First-principles data

| Compound | Space group | Functional | Formation enthalpy [eV/atom] |
|---|---|---|---|
| Sn3Ga2Ba | No. 191 | optB88-vdW | -0.28 |
| Sn2Co2Sr | No. 139 | DFT-HSE06 | 0.04 |